First-principles data

We ran DFT-r2SCAN on an O vacancy with added H near the interface of SiO2 on Si0.5Ge0.5(001) strained to Si (0.3 Å into the Si0.5Ge0.5 from interface 1) (remark: one site in one model; not checked against measurements) and found that its binding energy of H relative to an interstitial H 8.4 Å into the Si₀.₅Ge₀.₅, E_F at the VBM of Si₀.₅Ge₀.₅ (positive = bound) is 1.11 eV, its hydrogen binding energy (> 0 if bound) relative to the interstitial 8.4 Å within Si₀.₅Ge₀.₅, E_F at mid-gap of Si₀.₅Ge₀.₅ is 0.90 eV and its binding energy (positive if bound) relative to interstitial H 8.4 Å into the Si₀.₅Ge₀.₅, Fermi level at the CBM of Si₀.₅Ge₀.₅ is 0.90 eV.